Simulation summary

Crystal & Space group & Functional & Result \\
\hline
Pb$_{2}$Pd(SeO$_{3}$)$_{2}$Cl$_{2}$ & P2$_{1}$/c, No. 14 & r²SCAN & magnitude of e²qQ/h at the Cl site 29.0 MHz; Cl NQR frequency ν$_{NQR}$ (highest line) 14.5 MHz \\
LaPdCuSi$_{2}$ & I$\bar{4}$m2, No. 119 & r²SCAN & magnitude of e²qQ/h at the Pd site 10.4 MHz; Pd NQR frequency ν$_{NQR}$ (highest line) 3.13 MHz; electric field gradient (EFG) V$_{zz}$ at copper nuclei -0.22 ×10²¹ V/m²; η of the EFG at Cu 0.00; magnitude of e²qQ/h at the Cu site 1.15 MHz; Cu NQR frequency ν$_{NQR}$ (highest line) 0.576 MHz \\
Rb$_{3}$Np$_{3}$ZrS$_{8}$ & R$\bar{3}$m, No. 166 & r2SCAN+rVV10 & magnitude of e²qQ/h at the Zr site 3.94 MHz; Zr NQR frequency ν$_{NQR}$ (highest line) 1.18 MHz \\
La2ScGaO6 & P21/c & r²SCAN & magnitude of e²qQ/h at the Sc site 2.78 MHz; Sc NQR frequency ν$_{NQR}$ (highest line) 0.571 MHz; electric field gradient (EFG) V$_{zz}$ at gallium nuclei -0.75 ×10²¹ V/m²; η of the EFG at Ga 0.39; magnitude of e²qQ/h at the Ga site 3.11 MHz; Ga NQR frequency ν$_{NQR}$ (highest line) 1.59 MHz \\
monoclinic double perovskite Sr$_{2}$CrSbO$_{6}$ & C2/m, No. 12 & r2SCAN+U & magnitude of e²qQ/h at the Cr site 0.636 MHz; Cr NQR frequency ν$_{NQR}$ (highest line) 0.362 MHz; electric field gradient (EFG) V$_{zz}$ at antimony nuclei 0.60 ×10²¹ V/m²; η of the EFG at Sb 0.96; magnitude of e²qQ/h at the Sb site 7.85 MHz; Sb NQR frequency ν$_{NQR}$ (highest line) 2.09 MHz \\
CaZn$_{9}$Al$_{2}$ & I4$_{1}$/amd, No. 141 & r²SCAN & magnitude of e²qQ/h at the Al site 5.15 MHz; Al NQR frequency ν$_{NQR}$ (highest line) 1.44 MHz \\
Sc2TaRh9 & P4/mmm & r²SCAN & magnitude of e²qQ/h at the Ta site 105 MHz; Ta NQR frequency ν$_{NQR}$ (highest line) 22.5 MHz \\
KLuCr$_{2}$O$_{8}$ & P$\bar{3}$m1, No. 164 & r²SCAN & magnitude of e²qQ/h at the Lu site 880 MHz; Lu NQR frequency ν$_{NQR}$ (highest line) 189 MHz; electric field gradient (EFG) V$_{zz}$ at chromium nuclei -0.48 ×10²¹ V/m²; η of the EFG at Cr 0.00; magnitude of e²qQ/h at the Cr site 1.73 MHz; Cr NQR frequency ν$_{NQR}$ (highest line) 0.864 MHz \\
TiVCP & P63mc & r²SCAN & magnitude of e²qQ/h at the V site 2.10 MHz; V NQR frequency ν$_{NQR}$ (highest line) 0.450 MHz; electric field gradient (EFG) V$_{zz}$ at carbon nuclei 0.28 ×10²¹ V/m²; η of the EFG at C 0.00; electric field gradient (EFG) V$_{zz}$ at phosphorus nuclei -3.54 ×10²¹ V/m²; η of the EFG at P 0.00 \\
Rb$_{2}$SrPbSb$_{2}$ & Ibam, No. 72 & r2SCAN+rVV10 & magnitude of e²qQ/h at the Sr site 17.5 MHz; Sr NQR frequency ν$_{NQR}$ (highest line) 2.88 MHz; electric field gradient (EFG) V$_{zz}$ at lead nuclei -9.84 ×10²¹ V/m²; η of the EFG at Pb 0.10; electric field gradient (EFG) V$_{zz}$ at antimony nuclei -18.6 ×10²¹ V/m²; η of the EFG at Sb 0.99 \\
V$_{6}$PtSb & Pm$\bar{3}$, No. 200 & r²SCAN & magnitude of e²qQ/h at the Sb site 12.6 MHz; Sb NQR frequency ν$_{NQR}$ (highest line) 3.78 MHz \\
CsRbAgBi & P2$_{1}$/m, No. 11 & r2SCAN+rVV10 & magnitude of e²qQ/h at the Rb site 4.72 MHz; Rb NQR frequency ν$_{NQR}$ (highest line) 2.38 MHz; electric field gradient (EFG) V$_{zz}$ at silver nuclei -18.7 ×10²¹ V/m²; η of the EFG at Ag 0.04; electric field gradient (EFG) V$_{zz}$ at bismuth nuclei -24.5 ×10²¹ V/m²; η of the EFG at Bi 0.78 \\
HfIrCu & Cmcm & r²SCAN & magnitude of e²qQ/h at the Cu site 25.9 MHz; Cu NQR frequency ν$_{NQR}$ (highest line) 13.0 MHz \\
CaCuPuS$_{3}$ & Cmcm, No. 63 & r²SCAN & magnitude of e²qQ/h at the Cu site 5.49 MHz; Cu NQR frequency ν$_{NQR}$ (highest line) 3.10 MHz \\
SrCaCuSe$_{3}$ & Cmcm, No. 63 & r2SCAN+rVV10 & magnitude of e²qQ/h at the Ca site 0.427 MHz; Ca NQR frequency ν$_{NQR}$ (highest line) 0.088 MHz; electric field gradient (EFG) V$_{zz}$ at copper nuclei 0.70 ×10²¹ V/m²; η of the EFG at Cu 0.40; magnitude of e²qQ/h at the Cu site 3.74 MHz; Cu NQR frequency ν$_{NQR}$ (highest line) 1.92 MHz \\
Na$_{3}$BaSr$_{2}$Sb$_{3}$ & Amm2, No. 38 & r2SCAN+rVV10 & magnitude of e²qQ/h at the Sr site 34.6 MHz; Sr NQR frequency ν$_{NQR}$ (highest line) 5.76 MHz \\